Ta4Be2C5 (P-3m1, trigonal) by r2SCAN, from the Fermi surface -> average plasma frequency 5.05 eV
W2ReC3 (P-62c, hexagonal) by DFT (PBEsol) -> V/N 10.1 Å3/atom
NaBiTeSe (R-3m, rhombohedral) by strained cells' levels (r2SCAN, without spin-orbit coupling) -> valence-band deformation potential 1.5 eV
HfZr2N4 (Fd-3m, cubic), carriers: electrons, per-atom: 0.1 by r2SCAN meta-GGA -> r2SCAN superconducting Tc for n-type doping of 0.1 electrons/atom 11.4 K, r2SCAN superconducting transition temperature from anisotropic theory with 0.1 added electrons per atom 20.6 K, λ (r2SCAN, electron doping of 0.1 e/atom) 0.66, logarithmic average phonon frequency ω_log at a doping of 0.1 electrons per atom in r2SCAN 35.8 meV
TlSbO2 (C2/c, monoclinic) by r2SCAN+rVV10 -> B0 28 GPa
AlC2P (I-42d, tetragonal) by HISS -> band gap calculated with HISS 2.67 eV, theoretical Eg^dir − Eg (HISS) 0.00 eV
Sc3ZrAu4 (Im-3m, cubic), element: Au by r2SCAN, with a core hole -> site-averaged gold 4f7/2 XPS binding energy calculated with a core hole 84.78 eV, range of Au 4f7/2 core-level binding energies across sites 0.00 eV
Ti4V3SbO18 (P1, triclinic) by r2SCAN meta-GGA -> density 4.57 g/cm³, energy above the lowest-energy combination of other phases 46 meV/atom, E_coh 6.02 eV atom⁻¹